Computed values

Task: estimate the r²SCAN+U result for trigonal LiCrSnF6 in P312, No. 149.
Answer: magnetization 0.29 T

Q: What does r2SCAN give for monoclinic VSb(SeO3)4 in P21/c, No. 14?
A: The magnetization is 0.088 T.

Q: What does r2SCAN give for tetragonal HfNi12Zn3 in P4/mmm, No. 123?
A: The magnetization is 0.28 T and the spin polarisation P(EF) is -66 %.

Task: estimate the r2SCAN result for FeNi6Pt in P-6m2.
Answer: magnetization 1.03 T and spin polarisation P(EF) -74 %

Q: What does r2SCAN give for Ti4MoCo5 in P4/mmm?
A: The magnetization is 0.54 T and the spin polarisation P(EF) is 55 %.

Task: estimate the r2SCAN result for rhombohedral Mn4Co8GeSi3 in R-3m, No. 166.
Answer: magnetization 1.32 T and spin polarisation P(EF) 100 %

Q: What does r²SCAN+U+rVV10 give for triclinic C12H24Cl2N4NiO18Sr2 in P-1, No. 2?
A: The magnetization is 0.037 T.

Task: estimate the r2SCAN result for orthorhombic BaMn2N3 in Cmcm, No. 63.
Answer: magnetization 0.050 T and spin polarisation P(EF) 17 %